Simulation summary

| Compound | Functional | Remark | Result |
|---|---|---|---|
| amorphous Ge38As28Se34 | r2SCAN with HSE06's shift | a learned potential made the glass; this method failed a lab check: Tauc gap, between like materials | calculated Tauc gap 0.838 eV |
| a-Ca₀.₃₆Al₀.₃₃Si₀.₃₁O₁.₄₈ | r2SCAN with HSE06's shift | a learned potential made the glass | calculated Tauc gap 6.041 eV; n(633 nm) 1.637 |
| a-S₀.₅₇Se₀.₃₇Ge₀.₀₆ | r2SCAN with HSE06's shift | a learned potential made the glass; this method failed a lab check: Tauc gap, between like materials | calculated Tauc gap 1.993 eV |
| amorphous Si84Sr16 oxynitride with 74% N | r2SCAN with HSE06's shift | a learned potential made the glass | calculated Tauc gap 4.364 eV; n(633 nm) 1.905 |
| a-Bi₀.₃₆Si₀.₂₆Te₀.₃₈O₁.₈₂ | r2SCAN with HSE06's shift | a learned potential made the glass | calculated Tauc gap 3.842 eV; n(633 nm) 2.069 |
| a-HfTiZrOx (Hf:Ti:Zr = 76:14:10) | r2SCAN with HSE06's shift | a learned potential made the glass | calculated Tauc gap 4.374 eV; n(633 nm) 2.148 |
| amorphous Ta50Al26Si24 oxide | r2SCAN with HSE06's shift | a learned potential made the glass | calculated Tauc gap 4.891 eV; n(633 nm) 1.860 |
| a-Ta₀.₈₂Zr₀.₁₂Ti₀.₀₆Ox | r2SCAN with HSE06's shift | a learned potential made the glass | calculated Tauc gap 4.670 eV; n(633 nm) 2.082 |
| a-Te₀.₅₉Ge₀.₃₆Sn₀.₀₅ | r2SCAN with HSE06's shift | a learned potential made the glass; this method failed a lab check: Tauc gap, between like materials | calculated Tauc gap 0.331 eV |
| amorphous silicon aluminum oxynitride (Si₀.₉₂Al₀.₀₈O₀.₃₇₂N₁.₀₅₉) | r2SCAN with HSE06's shift | a learned potential made the glass | calculated Tauc gap 4.860 eV; n(633 nm) 1.920 |
| a-Si₀.₈₉Zn₀.₁₁Ox | r2SCAN with HSE06's shift | a learned potential made the glass | calculated Tauc gap 6.063 eV; n(633 nm) 1.495 |
| amorphous La44Zr32Al24 oxynitride with 27% N | r2SCAN with HSE06's shift | a learned potential made the glass | calculated Tauc gap 3.759 eV; n(633 nm) 2.188 |
| a-Hf₀.₅₁La₀.₄Y₀.₀₉O₁.₇₆ | r2SCAN with HSE06's shift | a learned potential made the glass | calculated Tauc gap 5.423 eV; n(633 nm) 2.055 |
| a-Zr₀.₇₆Ga₀.₁₇Nb₀.₀₇Ox | r2SCAN with HSE06's shift | a learned potential made the glass | calculated Tauc gap 4.756 eV; n(633 nm) 2.167 |
| a-Al₀.₇Zr₀.₁₉Hf₀.₁₁O₁.₆₅ | r2SCAN with HSE06's shift | a learned potential made the glass | calculated Tauc gap 5.592 eV; n(633 nm) 1.851 |
| amorphous Zr43Hf37Mg20 oxynitride with 7% N | r2SCAN with HSE06's shift | a learned potential made the glass | calculated Tauc gap 4.478 eV; n(633 nm) 2.126 |
| a-Ta₀.₄₆Si₀.₃₆Hf₀.₁₈O₂.₂₃ | r2SCAN with HSE06's shift | a learned potential made the glass | calculated Tauc gap 4.989 eV; n(633 nm) 1.842 |
| a-Te₀.₆₆Ge₀.₃₄ | r2SCAN with HSE06's shift | a learned potential made the glass; this method failed a lab check: Tauc gap, between like materials | calculated Tauc gap 0.474 eV |
| a-Al₀.₅₆Si₀.₁₆Y₀.₁₆B₀.₁₂O₁.₅₈ | r2SCAN with HSE06's shift | a learned potential made the glass | calculated Tauc gap 6.309 eV; n(633 nm) 1.695 |
| amorphous Si62Al28Mg10 oxide | r2SCAN with HSE06's shift | a learned potential made the glass | calculated Tauc gap 6.382 eV; n(633 nm) 1.549 |
| a-Hf₀.₇₉Y₀.₂₁Ox | r2SCAN with HSE06's shift | a learned potential made the glass | calculated Tauc gap 5.468 eV; n(633 nm) 2.068 |
| a-Hf₀.₅₅La₀.₃₉Ti₀.₀₆O₁.₈₁ | r2SCAN with HSE06's shift | a learned potential made the glass | calculated Tauc gap 5.024 eV; n(633 nm) 2.061 |
| a-Al₀.₉Ti₀.₁Ox | r2SCAN with HSE06's shift | a learned potential made the glass | calculated Tauc gap 4.364 eV; n(633 nm) 1.761 |
| amorphous silicon aluminum boron oxynitride (Si₀.₄₇Al₀.₃₂B₀.₂₁O₁.₆₀₈N₀.₀₈₅) | r2SCAN with HSE06's shift | a learned potential made the glass | calculated Tauc gap 6.567 eV; n(633 nm) 1.536 |